Simulation summary

crystal, theory, result
Fm-3m ZrO2(111) on P63mc AlN(0001)A, r2SCAN+rVV10 with HSE06 band edges, barrier height for holes going from ZrO₂ to AlN -0.895 eV; barrier height for electrons going from AlN to ZrO₂ -1.54 eV
P41212 SiO2(100) on Ia-3 Sc2O3(110), r2SCAN+rVV10 with HSE06 band edges, barrier height for holes going from SiO₂ to Sc₂O₃ -0.887 eV; barrier height for electrons going from Sc₂O₃ to SiO₂ 0.983 eV
hexagonal Sc₂O₂S(0001) with a cubic SrF₂(111) overlayer, r2SCAN+rVV10 with HSE06 band edges, barrier height for holes going from SrF₂ to Sc₂O₂S -4.40 eV; barrier height for electrons going from Sc₂O₂S to SrF₂ 1.43 eV
cubic Cu₃NbSe₄(100) with a cubic LiF(100) overlayer, r2SCAN+rVV10 with HSE06 band edges, barrier height for holes going from LiF to Cu₃NbSe₄ -4.56 eV; barrier height for electrons going from Cu₃NbSe₄ to LiF 5.14 eV
monoclinic HgCdO₂(100) with a hexagonal CdS(112̄0) overlayer, r2SCAN+rVV10 with HSE06 band edges, barrier height for holes going from CdS to HgCdO₂ 0.157 eV; barrier height for electrons going from HgCdO₂ to CdS 0.498 eV
"orthorhombic Ca₂SnO₄(010) with a cubic RbF(100) overlayer, lattice match 2", r2SCAN+rVV10 with HSE06 band edges, barrier height for holes going from RbF to Ca₂SnO₄ -3.02 eV; barrier height for electrons going from Ca₂SnO₄ to RbF 0.252 eV
"cubic Ge(110) with a trigonal MgO₂H₂(0001) overlayer, lattice match 2", r2SCAN+rVV10 with HSE06 band edges, barrier height for holes going from MgO₂H₂ to Ge -1.24 eV; barrier height for electrons going from Ge to MgO₂H₂ 4.63 eV
tetragonal MgH₂(110) with a tetragonal MgF₂(110) overlayer, r2SCAN+rVV10 with HSE06 band edges, barrier height for holes going from MgF₂ to MgH₂ -3.95 eV; barrier height for electrons going from MgH₂ to MgF₂ 0.801 eV